{"formula": "tetragonal Fe₂MnNi₄Pt", "sg": "#123", "xc": "DFT-PBEsol", "bulk elastic modulus [GPa]": 201}
{"formula": "orthorhombic Ag₁₄CoIr", "sg": "#65", "xc": "HSE12s", "mean density of states in a window of roughly ±0.4 eV centred on E_F [states/eV per atom]": 0.271, "spin polarisation near the Fermi level [%]": -0.35, "maximum local spin moment [μB]": 2.049}
{"formula": "orthorhombic Ni₇Ti₂", "sg": "#69", "xc": "DFT-r2SCAN", "formation energy [eV/atom]": -0.30}
{"formula": "monoclinic Al₃Cd₂MgSc₆", "sg": "#12", "xc": "MACE-MPA-0 (machine-learned potential)", "lowest zone-centre optic mode frequency (negative when imaginary) [cm⁻¹]": 42.75}